* uncovered amorphous InGaZnO4 surface, one impact of a neutral 25 eV Ar atom, incident along the surface normal, impact point 0.1 Å from the centre of the widest gap among the topmost atoms, path 1.13 Å from O at 1.8 Å below the top and 1.83 Å from Zn at 2.4 Å below the top, substrate at 0 K: r2SCAN molecular dynamics (remark: not checked against measurements; one trajectory, not a mean; a learned potential made the glass) final polar angle of the scattered Ar atom relative to the surface normal 45 deg, Ar scattering angle on reflection (0 = undeflected) 135 deg